Simulation summary

Calculations on the reaction [Zr(OH)4(H2O)2] + C5H8O2 ⇌ [Zr(C5H7O2)(OH)3(H2O)] + 2 H2O in aqueous solution (ligand, in any protonation state: acetylacetonate) with ωB97M-V/SMD//B3LYP-D4 with 12 explicit outer waters (remark: not checked against measurements, and ωB97M-V/SMD's mean absolute error on binding constants is 1.8 log units) yield a log10 equilibrium constant (25 °C) of 6.7 and a standard Gibbs energy of reaction (Δ_rG°) at 25 °C of -38.3 kJ/mol.
With r2SCAN-D4/SMD//B3LYP-D4 with no outer waters and a literature proton hydration energy, we obtain for the aqueous equilibrium [Ti(OH)4(H2O)2] + HSO3⁻ + H⁺ ⇌ [Ti(SO3)(OH)2(H2O)2] + 2 H2O (ligand, in any protonation state: sulfite) (remark: not checked against measurements, and ωB97M-V/SMD's mean absolute error on binding constants is 8.1 log units) a log10 equilibrium constant (25 °C) of 9.7.
Calculations on the aqueous equilibrium [MoO(OH)3(H2O)] + HF ⇌ [MoOF(OH)2(H2O)2] with r2SCAN-D4/SMD//B3LYP-D4 with no outer waters (remark: not checked against measurements, and ωB97M-V/SMD's mean absolute error on binding constants is 8.1 log units) yield a log10 equilibrium constant (25 °C) of 6.5.
Calculations on the aqueous equilibrium [AsO2(OH)2]⁻ + C3H4O4 ⇌ [As(C3H2O4)(OH)4]⁻ (ligand, in any protonation state: malonate) with ωB97M-V/SMD//B3LYP-D4 with 12 explicit outer waters plus a DLPNO-CCSD(T) correction found without them (remark: not checked against measurements, and ωB97M-V/SMD's mean absolute error on binding constants is 1.8 log units) yield a log10 equilibrium constant (25 °C) of -9.3.